TiBr4* dissociation to TiBr3* + Br* over Ti-precovered (17.6 nm⁻²), Si-terminated C54-TiSi2(111), periodic surface cell of 1.36 square nanometres | rev-vdW-DF2 | breaking Ti-Br bond distance at the TS: 3.28 Å | absolute value of the transition-state imaginary frequency, frozen slab: 37 cm^-1 | net Bader charge of the adsorbate at the transition state: -2.03 e | ZPE difference between transition state and initial state: -0.01 eV